Computed values

At the PET-OMat-S (machine-learned potential) level, Ni₂PtPd₃Si₃ (nickel platinum palladium silicide) [Amm2] shows a K_0 of 173 GPa. According to PET-OMat-S (machine-learned potential), CoNi₃B₂ (cobalt nickel boride) [Fmm2] has a K_0 of 257 GPa. At the PBEsol level, CuGaW₂O₈ (copper gallium tungsten oxide) [P2] shows a K_0 of 174 GPa. At the LDA level, ordered Mg₀.₇₅Zn₀.₂₅O [P-43m] shows a K_0 of 138 GPa. According to PET-OMat-S (machine-learned potential), GeIrNiSi [Pmc2₁] has a K_0 of 169 GPa. At the PBE level, Sn3PbSeS3 [P4/mmm] shows a K_0 of 53 GPa. At the MACE-MPA-0 (machine-learned potential) level, Co6Pd [C2/m] shows a K_0 of 191 GPa. According to PBE, InAl4Sb5 [R3m] has a K_0 of 47 GPa. According to PBEsol, BGa₃P₄ [P-43m] has a K_0 of 99 GPa. At the PET-OMat-S (machine-learned potential) level, CrW₃ intermetallic [Fm-3m] shows a K_0 of 271 GPa. According to GFN1-xTB (tight binding), ordered Sn₀.₂₅Ge₀.₇₅ [P-4m2] has a K_0 of 69 GPa. At the PBEsol level, SnGe2N4 [I-42d] shows a K_0 of 139 GPa. According to PBEsol, AlInS₃ (aluminum indium sulfide) [R3c] has a K_0 of 88 GPa. At the PBE level, GeNiPtSi [Pmc2₁] shows a K_0 of 155 GPa. According to PBE+D3(BJ), SSb₂SeTe [R3m] has a K_0 of 41 GPa. At the LDA level, In₂AlGaN₄ (indium aluminum gallium nitride) [Pm] shows a K_0 of 171 GPa.